DFT results

[PBEsol+U] rhombohedral ordered Cd0.2Zn0.8Se0.4Te0.6 (space group R3m, rhombohedral): hole effective mass (harmonic mean over directions) = 0.208 mₑ